Calculated properties

W3MoS7Se [P3m1, #156] (+2% (0001) biaxial strain) was studied in r²SCAN+D3(BJ)-ATM, where its theoretical minimum direct band gap equals 0.875 eV.

InGa5N6 [Cm] was studied in HSE06@PBE, where its theoretical minimum direct band gap equals 2.213 eV.

A nanosheet of tungsten molybdenum selenide (WMoSe4) was studied in PBE, where its theoretical minimum direct band gap equals 1.460 eV.

W2SSe3 [Pmn21, #31] (-0.75% (001) biaxial strain) was studied in GFN1-xTB (tight binding), where its theoretical minimum direct band gap equals 1.536 eV.

InPO4 [P3121, #152] was studied in HSE06@PBE, where its theoretical minimum direct band gap equals 5.121 eV.

Within HSE03, perovskite YGaO3 [Pnma, #62] is found to have a theoretical minimum direct band gap of 5.487 eV.

In2AlAsP2 [P3m1, #156] (pressurized to 2 GPa) was studied in PBE+D3(BJ), where its theoretical minimum direct band gap equals 0.841 eV.

CdSiMoO6 [P312, #149] (+1.2% [1-100] uniaxial strain) was studied in BLYP, where its theoretical minimum direct band gap equals 1.937 eV.